First-principles data

Formula, Space group, System, experiment, Method, Remark, Result
Y₂TaNbO₈, C2, -0.75% uniaxial strain along [001], -, DFT-PBEsol, without LO-TO splitting, highest zone-center phonon frequency 806 cm-1
GaNbTe₂, P3̄m1, -, -, DFT-PBE, -, volume 25.2 Å³/atom
GeSb₂S₄, R3m, -2.4% biaxial strain in the (0001) plane, -, DFT (LDA), -, volume 21.1 Å³/atom
ordered Si₀.₅Ge₀.₅, R3̄m, "+2% uniaxial strain along [11-20], other dimensions held", -, Tersoff (force field), -, lowest optical phonon at the zone centre (negative if imaginary) 123.0 cm⁻¹
MoSi, P2₁3, -, -, MACE-MPA-0 (machine-learned potential), -, formation energy -0.40 eV/atom
Mg₃GeO₄, Cm, -, -, rev-vdW-DF2, doubtful, hole mass (harmonic mean over directions) 2.146 m_e
fluorite-type PtAl₂, -, +2% biaxial strain in the (001) plane, "unstrained PtAl2 (Fm-3m): band gap = 0 eV (a metal, no gap)", DFT-PBE, -, computed band gap 0.00 eV
RuNi₂Sn, Fm3̄m, -, -, DFT-PBE, -, density 10.11 g/cm³; mean distance to the nearest neighbour 2.620 Å; lattice constant a 6.050 Å; mean distance from the Sn site to its 8 nearest neighbours 2.620 Å